| compound | case | functional | remark | Marcus capture barrier (electron capture at charge +3) [eV] |
|---|---|---|---|---|
| baddeleyite-type HfO2 | nitrogen-hydrogen pair (N_i–H_i), net spin 1 μB at charge +3 and 0 μB at charge +2, in a metastable form at charge +2 | DD-r2SCAN | the pair isn't bound at some charges; other motions may carry the capture; such barriers missed their lab check, and real ones can be far lower | 0.63 |